crystal  case  theory  remark  initial-state ΔBE(O 1s) vs. the O mean in the defect-free film [eV]  defect-induced initial-state shift in the O 1s binding energy of the same atom [eV]
a-InGaZnO₄ (cooling rate 3 K/ps)  O atom (bonded to 2 In, 1 Ga and 1 Zn; 2.74 Å from the defect) at an O vacancy (charge 0; the missing O was bonded to 1 In, 1 Ga and 1 Zn; nearest metals Ga at 1.5 Å, Zn at 1.8 Å, In at 1.8 Å, In at 3.4 Å and Zn at 3.4 Å)  r2SCAN  not checked against measurements; a learned potential made the glass; with the core hole its sign may differ  0.28  0.21